According to PBE, the (100) surface of tetragonal SnScSe2I [I-4m2, No. 119] (9.0 Å thick film) has a γ_surf of 0.15 J/m2.
According to r2SCAN, the (100) surface of orthorhombic Mo2W5 [Fmmm, No. 69] (4.7 Å thick film) has a γ_surf of 4.03 J/m2.
At the LDA level, As substituting for Te (site 1 of 8) in MoW3Te8 [Pm] (12.5% As) shows a density of states N(E) averaged over approximately EF ± 0.4 eV of 0.329 states/eV per atom.
According to LDA, a neutral Sb monovacancy (V_Sb) (next to 3 Se and 3 Te) in rhombohedral GeSb2Se2Te2 [R3m, No. 160] (28-atom cell, chemical potentials of the pure elements) (remark: doubtful: it includes the strain energy of another functional's geometry) has a ΔEf of 1.72 eV.
According to r2SCAN, tetragonal Ge5C [I-4m2, No. 119] has a unit cell dimension a of 3.750 Å and a unit cell dimension c of 16.11 Å.
At the PBEsol level, a neutral Ge vacancy (site 2 of 3) in Si2CGe [Cm] (24-atom cell) shows a density of states N(E) averaged over approximately EF ± 0.4 eV of 0.151 states/eV per atom.
According to PBE, orthorhombic SnPbCs2Br3Cl3 [Cmmm, No. 65] has an E_f of -1.46 eV/atom.
According to PET-OMat-S+D3(BJ) (machine-learned potential), monoclinic In6Se5S [Cm, No. 8] has an E_f of -0.51 eV/atom.
According to mBJ, a neutral N vacancy (next to 1 Si) in Sn3Si3N8 [P-6] (28-atom cell) (remark: doubtful: the moment doesn't fit the electron count, so bands are partly filled on this k-mesh) has a total spin moment ms of the cell of 0.831 Bohr magnetons and a maximum spin magnetic moment on a single atom of 0.170 Bohr magnetons.
At the r2SCAN level, a neutral In antisite on the P site (In_P) in B1 indium phosphide (32 atoms/cell) shows an average outward displacement of the defect's nearest neighbors of 0.190 Å and a maximum displacement of a host atom from its unrelaxed position of 0.190 Å.
At the MACE-MPA-0+D3(BJ) (machine-learned potential) level, Mg6SeTe5 [Cm] shows an E_f of -0.88 eV/atom.
At the AM05 level, neutral interstitial Si (Si_i) in orthorhombic magnesium silicon nitride [Pna21, No. 33] (32 atoms/cell) shows a calculated maximum bandgap in the neighbourhood of the Fermi energy of 1.436 eV and a calculated HOMO-LUMO energy gap ΔEHL of 1.436 eV. In experiments on undoped MgSiN2 (Pna21), the band gap is 5.6 eV (X-ray emission and absorption).
According to CHGNet 0.3.0 (machine-learned potential), the (001) surface of tetragonal Pt8Ti [I4/mmm, No. 139] (7.9 Å thick film) has a γ_surf of 1.27 J/m2.
According to r2SCAN, the (110) surface of rocksalt yttrium antimonide (6.5 Å thick film) (remark: doubtful: it includes the strain energy of another functional's geometry) has a γ_surf of 1.20 J/m2.
At the PBEsol level, the (010) surface of orthorhombic TiGeO4 [Cmmm, No. 65] (6.4 Å thick film) shows an electron affinity χ of 6.06 eV.
At the LDA level, the (001) surface of MnAu2 [I4/mmm] (13.0 Å film) shows an E_vac − EF of 4.85 eV.
According to PBEsol, the (110) surface of TaWMo [I4mm] (4.5 Å film) has a γ_surf of 3.22 J/m2.
At the PBE level, orthorhombic Pb2ZrTiO6 (PZT 50/50) [Imm2, No. 44] shows a conduction-band effective mass of 0.94 m0.
According to MS2, the (110) surface of chalcopyrite copper aluminum ditelluride (10.8 Å thick film) (remark: doubtful: it includes the strain energy of another functional's geometry) has a γ_surf of 0.42 J/m2.
At the PBE level, the (11-20) surface of rhombohedral AgCo [R-3m, No. 166] (6.8 Å thick film) shows a nearest-neighbor distance averaged over all atoms of 2.505 Å, a slab thickness between the outermost nuclei of 5.740 Å and a shortest interatomic distance of 2.266 Å.
At the PBE+D3(BJ) level, the (001) surface of orthorhombic CsI3 (cesium triiodide) [Pnma, No. 62] (15.7 Å thick film) shows an electron affinity χ of 4.13 eV.
At the HSE06@PBE level, Nb2O5 [Pmmn] shows a calculated band gap of 4.18 eV. Experimentally, Nb2O5 (phase not stated) has a band gap of 3.4 eV (n-type).
At the HSE06@PBE level, orthorhombic MoWO6 [Pmn21, No. 31] shows a calculated minimum direct band gap of 3.686 eV.
According to PET-OMat-S+D3(BJ) (machine-learned potential), a sheet of hexagonal InTe (indium monotelluride) [P63/mmc, No. 194] (layer count 3) has a cleaving energy of 0.31 J/m2.
At the PBE level, a sheet of MoSeTe (remark: doubtful) shows an electron affinity χ of 4.23 eV.
According to RPBE, tetragonal SrBaF4 [P4/nmm, No. 129] has a calculated band gap of 7.05 eV.
According to r2SCAN, substitutional Sb on the Ti site (Sb_Ti) in cubic strontium titanate (sublattice concentration 1/7) (remark: doubtful: the moment doesn't fit the electron count, so bands are partly filled on this k-mesh) has a total spin moment ms of the cell of 0.777 Bohr magnetons and a maximum spin magnetic moment on a single atom of 0.130 Bohr magnetons.
According to PBEsol, a (0001) film of Sb (antimony) (ca. 15 Å thick, outermost antimony exchanged for bismuth) has a nearest-neighbor distance averaged over all atoms of 2.949 Å, a vertical height h between the lowest and highest atoms of 12.72 Å and a separation between a replacement atom and the closest atom in the rest of the thin film of 2.973 Å.
According to HSE06@PBE, the (010) surface of GaAl4As5 [Cm] (4.0 Å film) has an E_vac − E_VBM of 6.01 eV.
According to PBE0@PBE, substitutional Pb on the Ga site (Pb_Ga) in a sheet of GaAlCl6 (sublattice concentration 1/4) has a calculated maximum bandgap in the neighbourhood of the Fermi energy of 3.059 eV, a calculated HOMO-LUMO energy gap ΔEHL of 1.473 eV, a total spin moment ms of the cell of 1 Bohr magnetons and a maximum spin magnetic moment on a single atom of 0.198 Bohr magnetons.
At the PBEsol level, Mo2Si3C5 [Imm2] shows a cell volume per atom of 11.3 Å³ per atom.
At the PBE level, the (010) surface of orthorhombic Ca2SnO4 (calcium orthostannate) [Pbam, No. 55] (14.5 Å thick film) (remark: doubtful: it includes the strain energy of another functional's geometry) shows a γ_surf of 1.26 J/m2.